Compound, Space group, System, Functional, Remark, Result, expt.
Ni2CuSn, Fm-3m, "+3% uniaxial strain along [110], other dimensions held", HSE06, -, electronic density of states near the Fermi level (within about 0.2 eV) 0.380 states/eV per atom; average electron speed at the Fermi level 8.883 10⁵ m/s; total energy per atom referenced to zero strain 8.823 meV/atom; uniaxial stress σ (positive in tension) 6.972 GPa, -
indium aluminum antimonide (In3AlSb4), P2/m, +1.2% shear strain between [100] and [010], r2SCAN, -, electronic density of states near the Fermi level (within about 0.2 eV) 0.601 states/eV per atom; total energy per atom referenced to zero strain 0.271 meV/atom; shear component of the stress tensor 0.264 GPa, -
Ni-Pb compound Ni3Pb4, C2/m, -, LDA, -, electronic density of states near the Fermi level (within about 0.2 eV) 0.578 states/eV per atom, -
zirconium nickel palladium phosphide (Zr4NiPdP2), Pm, -, SCAN, -, electronic density of states near the Fermi level (within about 0.2 eV) 0.599 states/eV per atom, -
strontium ruthenium oxide (SrRuO3), I4/mcm, at 1.5 GPa, r2SCAN+rVV10, -, electronic density of states near the Fermi level (within about 0.2 eV) 0.244 states/eV per atom; spin polarisation near the Fermi level -87.66 %; maximum atom-resolved spin moment 1.427 μB, "SrRuO3 (perovskite, Pnma) at ambient pressure: ordered moment 1.4 μB (for Ru, neutron diffraction)"
VSTe, R-3m, -, OFR2, -, electronic density of states near the Fermi level (within about 0.2 eV) 0.660 states/eV per atom; spin polarisation near the Fermi level 73.96 %; maximum atom-resolved spin moment 1.264 μB, -
lead iron niobium oxide (Pb2FeNbO6), Fm-3m, -, MS2, not the ground state, electronic density of states near the Fermi level (within about 0.2 eV) 0.390 states/eV per atom; spin polarisation near the Fermi level -100 %; maximum atom-resolved spin moment 0.857 μB, "PbFe0.5Nb0.5O3 (alloy, rhombohedral perovskite, R3): ordered moment 2.55 μB (polycrystal, for Fe, 4.2 K, neutron diffraction)"
HfSnSSe3, -, "sheet, on the lattice of TiSnSSe3", r2SCAN, -, electronic density of states near the Fermi level (within about 0.2 eV) 0.132 states/eV per atom, -